Be2Sn2P2BiSb [P1] was studied in PBEsol, where its volume equals 24 Å³/atom.
Neutral antisite Si on the Ni sublattice in Hf4NiSi (hafnium nickel silicide) [P4/mcc, no. 124] (24 atoms per supercell, pure elements as reference) was studied in LDA (remark: doubtful: it includes the strain energy of another functional's geometry), where its defect formation energy equals -1.4 eV.
Within SCAN+rVV10, a neutral Au vacancy (7-fold site) in SrAu3In3 [Pmmn] (28-atom cell) (remark: doubtful) is found to have an electronic density of states near the Fermi level (within about 0.4 eV) of 0.383 states/eV per atom.
A (110) film of Ta3MnRu2 (about 9 Å thick) was studied in PBEsol, where its electron work function equals 4.7 eV.
Within r2SCAN+SOC, a (110) slab of Cr-Al compound CrAl4 [I4/m, no. 87] (t_film = 9.1 Å) is found to have a net spin moment of 0.5 μ_B/atom.
the Cr-Ir compound CrIr5 [Amm2, no. 38] was studied in PET-OMat-S (machine-learned potential), where its formation energy from the elements equals -0.1 eV/atom.
Within EV93, a (10-10) slab of La6AlSb2 (lanthanum aluminum antimonide) (thickness t ≈ 7 Å (ordered-cell indices), Y substitution at the outermost La sites) is found to have an electronic density of states near the Fermi level (within about 0.2 eV) of 1.803 states/eV per atom.
A (11-20) slab of LaSrTeSe [R3m, no. 160] (t_film = 11.0 Å) was studied in TASK, where its electronic density of states near the Fermi level (within about 0.2 eV) equals 0.351 states/eV per atom.
A Lu dopant on a Cr site (3-fold site) in Cr23C6 (chromium carbide) [Fm-3m, no. 225] (substituted fraction x = 1/23) was studied in HSE06, where its ΔE_sub equals 1.3 eV.
A (010) slab of PbSn5Se6 (lead tin selenide) [C2/m, no. 12] (t_film = 12.7 Å) was studied in BEEF-vdW (remark: doubtful: it includes the strain energy of another functional's geometry), where its surface energy σ equals 0.2 J/m2.
Within r2SCAN, a (11-20) slab of Cu2HfP2 (copper hafnium phosphide) [P-3m1, no. 164] (t_film = 9.4 Å) is found to have a ⟨d_NN⟩ of 2.347 Å, a film thickness t from the outermost nuclear positions of 7.863 Å and a shortest nearest-neighbor distance of 2.250 Å.
A neutral Ba interstitial in CdBa2Se2F2 [P-4m2, no. 115] (28 atoms per supercell, pure elements as reference) was studied in PBEsol, where its defect formation energy equals 0.2 eV.
Within TM, a (100) slab of Mg2CdZn2Te5 (magnesium cadmium zinc telluride) [I-4m2, no. 119] (t_film = 8.9 Å) is found to have a calculated minimum direct band gap of 2.001 eV.
A (001) slab of IrBiO4 (iridium bismuth oxide) [P21/c, no. 14] (t_film = 11.0 Å) was studied in r2SCAN, where its calculated E_gap equals 0.0 eV.
A Be dopant on a Si site (site 2 of 2) in SiO2 (silica) [Ibam, no. 72] (substituted fraction x = 1/12) was studied in HSE06, where its ΔE_sub equals 7.2 eV.
A neutral Cd vacancy (next to 1 S and 3 Te) in Cd3MgSTe3 [R3m, no. 160] (supercell size: 32 atoms) was studied in PBEsol (remark: doubtful), where its net spin magnetisation per cell equals 0.233 μB and its highest spin magnetic moment among all atomic sites equals 0.045 μB.